r²SCAN run on Mn2Co3Ge (manganese cobalt germanide) (R-3m), (02-21) surface plane finished: surface energy γ = 1.92 J m-2
r²SCAN run on Ti2GeSi3(101) slab (C2221) finished: surface energy γ = 1.75 J m-2
r²SCAN run on TcTaBaNaO6(211) slab (F-43m) (remark: may be polar) finished: surface energy γ = 1.41 J m-2
r²SCAN run on intermetallic SmMo2Fe10(010) slab (Immm) finished: surface energy γ = 2.31 J m-2
r²SCAN run on Zn2Se2O7(-111) slab (P1) finished: surface energy γ = 0.48 J m-2
r²SCAN run on PdTl (P213), (201) surface finished: surface energy γ = 0.59 J m-2
r²SCAN run on Nb2Mn3Be (P63/mmc), (10-11) surface finished: surface energy γ = 2.43 J m-2
r²SCAN run on intermetallic Ti2NbV(102) slab (Imm2) finished: surface energy γ = 2.03 J m-2
r²SCAN run on Li2Mn2GaTe5 (lithium manganese gallium telluride) (Cc), (20-1) surface plane (remark: perhaps lowered by a distortion) finished: surface energy γ = 0.31 J m-2
r²SCAN run on VNbSrNaO6(101) slab (I4122) finished: surface energy γ = 0.98 J m-2
r²SCAN+rVV10 run on In2GeTe(102) slab (I-42d) finished: surface energy γ = 0.60 J m-2
r²SCAN+U run on potassium ferrite(100) slab (Pna21) finished: surface energy γ = 0.92 J m-2
r²SCAN+rVV10 run on As4Te4ICl3(10-14) slab (R3m) finished: surface energy γ = 0.32 J m-2
r²SCAN run on Ba3Sn4Ge2 (C2/m), (131) surface finished: surface energy γ = 0.54 J m-2
r²SCAN run on Mn2FeGa (P4/mmm), (001) surface finished: surface energy γ = 1.76 J m-2
r²SCAN run on intermetallic ThScPt2(311) slab (Fm-3m) (remark: perhaps lowered by a distortion) finished: surface energy γ = 1.03 J m-2
r²SCAN run on TiFe4ZnSi2 (titanium iron zinc silicide) (P4/mmm), (101) surface plane finished: surface energy γ = 2.17 J m-2
r²SCAN run on intermetallic Fe2CoCu(110) slab (P4/mmm) finished: surface energy γ = 2.13 J m-2
r²SCAN+rVV10 run on Cd4TeSeS2(103) slab (I-42m) finished: surface energy γ = 0.61 J m-2
r²SCAN run on intermetallic CrRu3Al2(0001) slab (P-3m1) finished: surface energy γ = 2.67 J m-2
r²SCAN run on CsKLiSb (cesium potassium lithium antimonide) (P-3m1), (0001) surface plane finished: surface energy γ = 0.04 J m-2
r²SCAN run on VMo (Imma), (010) surface finished: surface energy γ = 2.97 J m-2
r²SCAN run on Ge2TcO6(010) slab (Pnnm) finished: surface energy γ = 1.14 J m-2
r²SCAN run on K8Ag2WS8 (C2), (11-2) surface finished: surface energy γ = 0.20 J m-2
r²SCAN run on Zr3O4NF(010) slab (Amm2) finished: surface energy γ = 0.67 J m-2
r²SCAN run on HgNiO3 (mercury nickel oxide) (R-3c), (12-32) surface plane (remark: perhaps lowered by a distortion) finished: surface energy γ = 0.84 J m-2
r²SCAN run on La4Tc3O12 (lanthanum technetium oxide) (R-3), (10-17) surface plane finished: surface energy γ = 1.26 J m-2
r²SCAN run on intermetallic ScFe2(311) slab (Fd-3m) finished: surface energy γ = 1.97 J m-2
r²SCAN run on B3O3N(001) slab (Cm) finished: surface energy γ = 0.06 J m-2
r²SCAN run on HfTa2C2 (hafnium tantalum carbide) (R-3m), (01-18) surface plane finished: surface energy γ = 2.69 J m-2
GGA-PBEsol run on intermetallic Nb2Fe(103) slab (I4/mmm) finished: surface energy γ = 2.34 J m-2
r²SCAN run on V2GaC (vanadium gallium carbide) (P63/mmc), (0001) surface plane finished: surface energy γ = 2.47 J m-2